First-principles data

monoclinic Ag2 Bi1 Cu4 O8 (space group C2/m, monoclinic), (001) slab by r²SCAN → O adsorption energy (r2SCAN) 3.14 eV, adsorption energy of OOH calculated with the r²SCAN functional 4.52 eV, difference in adsorption energy (O minus OOH) at the r2SCAN level -1.39 eV
Al3H4F5 (space group C2/c) by HSE → theoretical electronic band gap 3.81 eV
trigonal B144 O23 Si1 (space group P3m1, trigonal), spin polarization neglected by r²SCAN → enthalpy of formation -0.70 eV atom⁻¹
monoclinic Ba1 Sb4 Sc8 Sn1 Te5 (space group P2/m, monoclinic) by r²SCAN → B_0 48 GPa
monoclinic O5 V2 (space group C2/m, monoclinic) by DD-RSH-CAM → theoretical DD-RSH-CAM E_g(min. direct) − E_g(fundamental) 0.16 eV
trigonal B1 H1 P1 (space group P3m1, trigonal) by an optimally tuned hybrid → theoretical electronic band gap 3.22 eV
tetragonal Al2 Co3 Rh3 (space group P4/mmm, tetragonal), (110) slab by r²SCAN → surface formation energy 2.21 J m-2
rhombohedral Be1 Pb26 S27 (space group R3m, rhombohedral), spin polarization neglected by r2SCAN+rVV10 → crystallographic density D_x 7.35 g/cc, E_coh per atom 3.75 eV atom⁻¹